Simulation summary

At the HSE06 + Boltzmann transport with a constant relaxation time level, ScPdSn [P-62c] (r2SCAN-optimized geometry) (remark: the same calculation in r2SCAN missed its lab check on Hall coefficients for a constant mean free path; a component's sign depends on the scattering that is assumed; so anisotropic that a polycrystal's value can lie far from the mean) shows an ordinary Hall coefficient R_0 at 295 K in a weak field parallel to a (negative for electron-like carriers) of -7.70 ×10⁻¹⁰ m³/C, a R_H (ordinary, B → 0, B ∥ c, T = 295 K, negative if electron-like) of 11.1 ×10⁻¹⁰ m³/C and a directional mean of the ordinary Hall coefficient for ω_cτ ≪ 1 at 295 K (R_H < 0 for electrons) of -1.44 ×10⁻¹⁰ m³/C.
At the HSE06 + Boltzmann transport with a constant mean free path level, Heusler LiPd2Ge [Fm-3m] (r2SCAN-optimized geometry) (remark: the same calculation in r2SCAN missed its lab check; the lattice has imaginary phonons at 295 K in one or more functionals) shows an ordinary Hall effect (OHE) coefficient at 295 K (weak field, negative for electrons) of 0.029 ×10⁻¹⁰ m³/C.
At the HSE06 + Boltzmann transport with a constant mean free path level, Hf3As2 [Pnma] (r2SCAN-optimized geometry with lattice parameters b < c < a) (remark: the same calculation in r2SCAN missed its lab check) shows an ordinary Hall coefficient R_0 at 295 K in a weak field parallel to a (negative for electron-like carriers) of -6.82 ×10⁻¹⁰ m³/C, a weak-field ordinary Hall coefficient at 295 K with the magnetic field along the b axis of -25.2 ×10⁻¹⁰ m³/C, a R_H (ordinary, B → 0, B ∥ c, T = 295 K, negative if electron-like) of -1.70 ×10⁻¹⁰ m³/C and a directional mean of the ordinary Hall coefficient for ω_cτ ≪ 1 at 295 K (R_H < 0 for electrons) of -11.2 ×10⁻¹⁰ m³/C.
According to HSE06 + Boltzmann transport with a constant relaxation time, SrGaGe [P63/mmc] (r2SCAN structure) (remark: the same calculation in r2SCAN missed its lab check on Hall coefficients for a constant mean free path; the mean Hall coefficient's sign depends on the scattering that is assumed) has an ordinary Hall coefficient R_0 at 295 K in a weak field parallel to a (negative for electron-like carriers) of -4.33 ×10⁻¹⁰ m³/C, a R_H (ordinary, B → 0, B ∥ c, T = 295 K, negative if electron-like) of -2.31 ×10⁻¹⁰ m³/C and a directional mean of the ordinary Hall coefficient for ω_cτ ≪ 1 at 295 K (R_H < 0 for electrons) of -3.66 ×10⁻¹⁰ m³/C.
At the PBEsol + Boltzmann transport with electron-phonon scattering level, Li2MgTl [Fm-3m] (remark: the same calculation in r2SCAN missed its lab check on Hall coefficients for a constant mean free path) shows an ordinary Hall effect (OHE) coefficient at 295 K (weak field, negative for electrons) of 1.07 ×10⁻¹⁰ m³/C and a phonon-limited Hall mobility μ_H at 295 K of 9.8 cm2/V·s.
At the PBEsol + Boltzmann transport with a constant mean free path level, BaPtCd2 [Cmcm] (r2SCAN structure, axes a < c < b) (remark: the same calculation in r2SCAN missed its lab check; a component's sign depends on the scattering that is assumed; so anisotropic that a polycrystal's value can lie far from the mean) shows an ordinary Hall coefficient R_0 at 295 K in a weak field parallel to a (negative for electron-like carriers) of 6.11 ×10⁻¹⁰ m³/C, a weak-field ordinary Hall coefficient at 295 K with the magnetic field along the b axis of 0.311 ×10⁻¹⁰ m³/C, a R_H (ordinary, B → 0, B ∥ c, T = 295 K, negative if electron-like) of -1.78 ×10⁻¹⁰ m³/C and a directional mean of the ordinary Hall coefficient for ω_cτ ≪ 1 at 295 K (R_H < 0 for electrons) of 1.55 ×10⁻¹⁰ m³/C.
At the PBEsol + Boltzmann transport with a constant relaxation time level, MoNiP8 [P-31c] (r2SCAN-optimized geometry) (remark: the same calculation in r2SCAN missed its lab check on Hall coefficients for a constant mean free path; the mean Hall coefficient's sign depends on the scattering that is assumed) shows an ordinary Hall coefficient R_0 at 295 K in a weak field parallel to a (negative for electron-like carriers) of -29.5 ×10⁻¹⁰ m³/C, a R_H (ordinary, B → 0, B ∥ c, T = 295 K, negative if electron-like) of -26.6 ×10⁻¹⁰ m³/C and a directional mean of the ordinary Hall coefficient for ω_cτ ≪ 1 at 295 K (R_H < 0 for electrons) of -28.5 ×10⁻¹⁰ m³/C.
According to r²SCAN + Boltzmann transport with a constant relaxation time, CaNi2Zn3 [P6/mmm] (r2SCAN-optimized geometry) (remark: this method missed its lab check on Hall coefficients for a constant mean free path; may not be converged; so anisotropic that a polycrystal's value can lie far from the mean) has an ordinary Hall coefficient R_0 at 295 K in a weak field parallel to a (negative for electron-like carriers) of 1.56 ×10⁻¹⁰ m³/C, a R_H (ordinary, B → 0, B ∥ c, T = 295 K, negative if electron-like) of 3.48 ×10⁻¹⁰ m³/C and a directional mean of the ordinary Hall coefficient for ω_cτ ≪ 1 at 295 K (R_H < 0 for electrons) of 2.20 ×10⁻¹⁰ m³/C.